Calculated properties

compound & system & theory & remark & d$_{min}$(H–Mo), adsorbate H to surface Mo [angstrom] \\
\hline
hydrogen adatom on NH-precovered molybdenum (110) (7.1 × 10¹⁴ NH per cm²) & A = 1.12 nm² & rev-vdW-DF2 & the layer has a lower arrangement that the search missed; the search may have missed a lower arrangement of the layer & 1.93 \\